First-principles data

We ran r2SCAN on HfMoPdTi(110) in P4mm (4.6 Å film) and found that its γ<sub>surf</sub> is 2.1 J/m^2.

We ran HISS on FePt<sub>5</sub>Zn<sub>4</sub>(110) in P4/mmm (6.0 Å film) (remark: doubtful: it includes the strain energy of another functional's geometry) and found that its γ<sub>surf</sub> is 1.8 J/m^2.

We ran PBEsol on the (110) surface of Pb2CdSnTe4 in P4mm (12.6 Å film) and found that its γ<sub>surf</sub> is 0.2 J/m^2.

When Cu<sub>4</sub>GaPt(11-20) in P-3m1 (8.3 Å film) is calculated with SG4 (remark: doubtful: it includes the strain energy of another functional's geometry), the γ<sub>surf</sub> is 1.5 J/m^2.